At the r2SCAN+rVV10 level, a surface Ru atom (bonded to 9 Ru, and to 2 C and Ru of the adsorbate; 0.2 Å above the adsorbate-free surface's top heavy atom) beside reacted RuCp2 (split into C10H9Ru (on Ru) and H (on Ru)) on clean Ru(0001) (surface concentration Γ = 0.99 nm⁻²) (remark: other products may be lower) shows a Ru-Ru bond length (min) of 2.70 Å, a largest bond length d(Ru–Ru) of 2.76 Å, a bond length between surface Ru and adsorbate C of 2.16 Å and a bond length from surface Ru to adsorbate Ru of 2.77 Å.